DFT results

zirconium niobium carbide (ZrNb3C4) (R-3m), neutral interstitial B atom (B_i), 32-atom cell
functional: GGA-PBE
electronic DOS in a window of about ±0.4 eV centered on the Fermi energy: 0.324 states/eV per atom

TiSn3S4Te2Se2 (Cm)
functional: r2SCAN meta-GGA
electronic DOS in a window of about ±0.4 eV centered on the Fermi energy: 0.241 states/eV per atom

molybdenum germanide (MoGe2) (Pnma)
functional: DFT-LDA
electronic DOS in a window of about ±0.4 eV centered on the Fermi energy: 0.141 states/eV per atom

HfZr3C4 (Cmmm), Mo substituting for Hf, under -2.4% of biaxial strain in the (110) plane, 1 in 4
functional: GGA-PBE
electronic DOS in a window of about ±0.4 eV centered on the Fermi energy: 0.220 states/eV per atom

LiZn3 intermetallic (P63/mmc)
functional: r2SCAN meta-GGA
remark: doubtful
electronic DOS in a window of about ±0.4 eV centered on the Fermi energy: 0.205 states/eV per atom

tantalum tungsten sulfide (TaWS4) (P-6m2), substitutional La impurity at the Ta site (La_Ta), 1 in 4
functional: PBE+D3(BJ)
electronic DOS in a window of about ±0.4 eV centered on the Fermi energy: 0.289 states/eV per atom

niobium molybdenum sulfide (NbMoS4) (P-6m2), substitutional N impurity at the S site (N_S) (next to 3 Nb), 1 in 16
functional: GFN1-xTB (tight binding)
remark: doubtful: it relaxed to a cell whose proportions differ from the given one's by over 8%
electronic DOS in a window of about ±0.4 eV centered on the Fermi energy: 0.401 states/eV per atom

Sc2Nb2BC (Cm), substitutional Hf impurity at the Sc site (Hf_Sc) (site 3 of 3), 25% Hf
functional: DFT-LDA
electronic DOS in a window of about ±0.4 eV centered on the Fermi energy: 0.567 states/eV per atom

Ti2CN (Pmmn), substitutional S impurity at the N site (S_N), 1 in 8
functional: optB88-vdW
electronic DOS in a window of about ±0.4 eV centered on the Fermi energy: 0.330 states/eV per atom

Mg2Cu3Ag intermetallic (R-3m), substitutional Au impurity at the Cu site (Au_Cu), 8.33% Au
functional: DFT-LDA
remark: doubtful: the k-mesh, or the interpolation on it, may be too coarse
electronic DOS in a window of about ±0.4 eV centered on the Fermi energy: 0.368 states/eV per atom

C15 TaV2 (Fd-3m), substitutional W impurity at the Ta site (W_Ta), 1 in 8
functional: GGA-PBE
remark: doubtful
electronic DOS in a window of about ±0.4 eV centered on the Fermi energy: 0.900 states/eV per atom

InAlNSb (R3m), neutral Sb vacancy, 28-atom cell
functional: revTPSS
electronic DOS in a window of about ±0.4 eV centered on the Fermi energy: 0.202 states/eV per atom

ordered Sn0.5Ge0.5 (R-3m)
functional: r2SCAN meta-GGA
electronic DOS in a window of about ±0.4 eV centered on the Fermi energy: 0.140 states/eV per atom

ordered Hf0.5Zr0.5N (P-3m1), neutral Zr antisite on the Hf site (Zr_Hf), 32-atom cell
functional: LAK
electronic DOS in a window of about ±0.4 eV centered on the Fermi energy: 0.237 states/eV per atom

Cu2AgSn (Fm-3m)
functional: r2SCAN meta-GGA
electronic DOS in a window of about ±0.4 eV centered on the Fermi energy: 0.206 states/eV per atom

barium magnesium silicide (BaMg4Si3) (P4/mmm), substitutional Ge impurity at the Si site (Ge_Si) (9-fold site), 16.7% Ge
functional: DFT-LDA
electronic DOS in a window of about ±0.4 eV centered on the Fermi energy: 0.190 states/eV per atom

anti-rutile Ti2N, neutral vacancy on the Ti sublattice (V_Ti), 24-atom cell
functional: optB88-vdW
electronic DOS in a window of about ±0.4 eV centered on the Fermi energy: 0.647 states/eV per atom

WMoN2 (P3m1), Ti substituting for W (site 2 of 2), 1 in 8
functional: DFT-LDA
electronic DOS in a window of about ±0.4 eV centered on the Fermi energy: 0.422 states/eV per atom

iridium cobalt silicide (IrCoSi4) (R-3m), neutral Co interstitial (Co_i), 24-atom cell
functional: GGA-PBE
electronic DOS in a window of about ±0.4 eV centered on the Fermi energy: 0.338 states/eV per atom

TaMo2SnSe4S4 (P3m1)
functional: r2SCAN meta-GGA
electronic DOS in a window of about ±0.4 eV centered on the Fermi energy: 0.303 states/eV per atom

SrCa3Mg8 (P3m1)
functional: GGA-PBEsol
remark: doubtful
electronic DOS in a window of about ±0.4 eV centered on the Fermi energy: 0.742 states/eV per atom

B2 CoAl (Pm-3m)
functional: GGA-PBE
electronic DOS in a window of about ±0.4 eV centered on the Fermi energy: 0.426 states/eV per atom

δ-WC, substitutional Mo impurity at the W site (Mo_W), 5.56% Mo
functional: AM05
electronic DOS in a window of about ±0.4 eV centered on the Fermi energy: 0.161 states/eV per atom

zirconium niobium oxide (ZrNbO4) (P-4m2), neutral vacancy on the O sublattice (V_O) (next to 2 Nb), 24-atom cell
functional: GGA-PBE
electronic DOS in a window of about ±0.4 eV centered on the Fermi energy: 0.345 states/eV per atom